First-principles data

Crystal	Space group	System	Method	Remark	Result
TbMgNi	Cmcm	neutral Mg vacancy (V_Mg), Mg-rich	r2SCAN meta-GGA	-	defect formation enthalpy ΔHf 1.28 eV
SrTiN₂	P4/nmm	Li replacing Sr (Li_Sr), in the growth that favours it most	r2SCAN with HSE06 band edges	-	defect formation energy E^f for a mid-gap Fermi level 1.89 eV
post-perovskite Fe₂O₃(011)	Cmcm	O termination above O and O	r2SCAN+U	-	energy of occupied surface states above the valence band maximum 0.16 eV; tensile surface stress τ averaged over in-plane directions 3.1 N/m
parawollastonite (CaSiO₃)	P2₁/c	N replacing O (N_O), site 4e at 0.27 0.12 0.39	r2SCAN with HSE06 band edges	-	number of unpaired electrons in the +1 charge state 2; number of unpaired electrons in the 0 charge state 1; number of unpaired electrons in the -1 charge state 0.00
CuMg4O5	C2/m	-	r2SCAN meta-GGA	-	E_above_hull 37 meV/atom; cohesive energy 4.99 eV/atom; density ρ 4.26 g cm⁻³
Y3Au3Sb4	I-43d	(211) surface, ending in Sb over Y, from the bulk band edges	r2SCAN meta-GGA	-	ionization potential (IP) 4.50 eV
2H-WSe₂	-	Sn replacing W (Sn_W)	r2SCAN+rVV10 with HSE06 band edges	-	number of unpaired electrons in the +1 charge state 1; number of unpaired electrons in the -1 charge state 1; number of unpaired electrons in the -2 charge state 0.00
Ca2BiF	P21/c	Sm on Ca's site, site 4e at 0.36 0.51 0.22	r2SCAN+rVV10 with HSE06 band edges	-	non-4f unpaired-electron count for net charge +1 0.00; non-4f unpaired-electron count for net charge 0 1
double perovskite Y₂NiMnO₆(010)	-	O termination above O and Y	r2SCAN+U	-	energy of occupied surface states above the valence band maximum 0.34 eV; surface LUMO depth below the bulk conduction band minimum 0.56 eV; tensile surface stress τ averaged over in-plane directions 0.6 N/m
anatase TiO₂	I4₁/amd	N-N pair (N_O–N_O)	r2SCAN meta-GGA	a level of N_O–N_O may be missing	(4+/2+) transition level above the valence band 1.79 eV; (2+/2−) transition level above the valence band 2.16 eV
RhSnS	P2₁/c	F replacing S (F_S)	r2SCAN with HSE06 band edges	further charges may be stable	(0/−) acceptor level above the valence band 0.21 eV; (0/−) acceptor level below the conduction band 0.34 eV
BaPdWO₆(0001)	P312	a half layer of Ba termination above 3 O, from the bulk band edges	r2SCAN meta-GGA	-	ionization potential (IP) 3.79 eV
PNF₂	Cmc2₁	N vacancy (V_N), in the growth that favours it most	r2SCAN+rVV10 with HSE06 band edges	-	defect formation energy at the valence band maximum (q = +1) -1.01 eV; defect formation energy at the valence band maximum (q = 0) 2.20 eV; defect formation energy at the valence band maximum (q = -1) 6.08 eV
β-Ga₂O₃	-	N-Zn pair (N_O–Zn_Ga)	HSE06 hybrid DFT	N_O–Zn_Ga(+6) is lower with its parts further apart; N_O–Zn_Ga(+6) may not be converged	metastable (6+/5+) transition level above the valence band 0.60 eV; metastable (6+/5+) transition level below the conduction band 3.59 eV
ZnAs2O4	P21/c	interstitial As, in the growth that favours it most	r2SCAN+rVV10 with HSE06 band edges	-	defect formation energy at the valence band maximum (q = +3) -1.81 eV; defect formation energy at the valence band maximum (q = +2) 0.12 eV; defect formation energy at the valence band maximum (q = +1) 1.06 eV; defect formation energy at the valence band maximum (q = 0) 3.57 eV; defect formation energy at the valence band maximum (q = -1) 6.34 eV
SiC	-	migration of the Zn interstitial, 3C, +2 charge state	r2SCAN meta-GGA	this method missed its lab check	migration energy for three-dimensional diffusion 1.85 eV